Calculated properties

| compound | symmetry | system | functional | remark | result | measured |
|---|---|---|---|---|---|---|
| AlFe2 | #12 | - | r²SCAN+SOC | - | aluminum orbital moment m_orb for the [1 0 −0.91] spin direction -0.003 μB; aluminum orbital moment m_orb for the [0.44 0 1] spin direction -0.001 μB | - |
| Br4I3K8 | #12 | - | r²SCAN+rVV10 | - | V/N 41.4 Å³/atom | - |
| BaHfS3 | #62 | - | HSE06+SOC | - | thermopower S (undoped, T = 900 K) -798 uV/K | - |
| CFeY2Zn | #123 | - | r²SCAN+SOC | - | MAE density 0.21 MJ/m³; magnetic anisotropy ΔE 0.12 meV per magnetic atom | - |
| As3Ba7 | #186 | - | r²SCAN+rVV10 | - | convex hull distance ΔE_hull 15 meV/atom | - |
| Co2EuP2 | #139 | - | r²SCAN+U | - | Curie-Weiss temperature θCW 56 K | Curie-Weiss temperature = 20 K |
| Ca2Hf7O16 | #148 | point defect V_{Hf}⁰, site 18f at 0.0 0.37 0.89, Hf-rich | DFT-r2SCAN | - | defect formation energy 14.65 eV | - |
| Im-3m V(100) on I41md NbAs(001) | - | - | r²SCAN+rVV10 | the work of separation and contact potential missed their lab checks | work of separation W_sep 3.00 J/m^2; contact potential difference -0.69 eV | - |